First-principles data

Co3Si (Pmmn)
functional: DFT (PBEsol)
V/N: 10.3 Å^3/atom

intermetallic Pd3Bi (Pmma, #51)
functional: DFT (r2SCAN)
V/N: 17.3 Å^3/atom